Computed values

We ran optB88-vdW//rev-vdW-DF2 on atomic O adsorbed on Ir(111) precovered with 5.0 O per nm² (1.61 nm² cell) (remark: the same calculation in rev-vdW-DF2 missed its lab check on clean surfaces; the clean surface's cell may differ in width) and found that its coverage-induced change in adsorption energy from the clean surface (positive if weaker) is 0.33 eV. We ran r2SCAN+rVV10//rev-vdW-DF2 on N2H4 adsorbed on Ru(0001) precovered with 1.3 (EtCp) per nm² (1.59 nm² cell) (remark: the same calculation in rev-vdW-DF2 missed its lab check on clean surfaces; the clean surface's cell may differ in width) and found that its coverage-induced change in adsorption energy from the clean surface (positive if weaker) is 0.29 eV. We ran rev-vdW-DF2 on CH$_{3}$C(O)CHC(CH$_{2}$)O on I-precovered Rh(111) (2.5 I/nm²) (cell cross-section 1.57 nm^2) (remark: this method missed its lab check on clean surfaces; the clean surface's cell may differ in width) and found that its coverage-induced change in adsorption energy from the clean surface (positive if weaker) is 0.04 eV. We ran rev-vdW-DF2 on NH3 adsorbed on Mo(110) precovered with 2.9 (CH3)3CN per nm² (1.75 nm² cell) (remark: this method missed its lab check on clean surfaces; the clean surface's cell may differ in width) and found that its coverage-induced change in adsorption energy from the clean surface (positive if weaker) is 0.31 eV. When CH$_{2}$CHCH$_{2}$ on Co/Si-terminated CoSi(100) with 8.5 preadsorbed SiCl per nm² (cell cross-section 1.17 nm^2) is calculated with rev-vdW-DF2 (remark: this method missed its lab check on clean surfaces; the program warned about an electronic state; an adsorbed state may be short-lived; the search may have missed a lower arrangement of the layer; it binds differently on the clean surface), the coverage-induced change in adsorption energy from the clean surface (positive if weaker) is 2.26 eV. We ran RPBE//rev-vdW-DF2 on Cp adsorbed on Al/Ni-terminated NiAl(110) precovered with 6.4 Al(CH3) per nm² (0.94 nm² cell) (remark: the same calculation in rev-vdW-DF2 missed its lab check on clean surfaces; it binds differently on the clean surface) and found that its coverage-induced change in adsorption energy from the clean surface (positive if weaker) is 0.83 eV. When atomic Cu adsorbed on Al-terminated θ-CuAl2(001) precovered with 10.9 Al per nm² (cell cross-section 1.46 nm^2) is calculated with RPBE//rev-vdW-DF2 (remark: the same calculation in rev-vdW-DF2 missed its lab check on clean surfaces; the surface itself rearranges), the coverage-induced change in adsorption energy from the clean surface (positive if weaker) is -0.84 eV.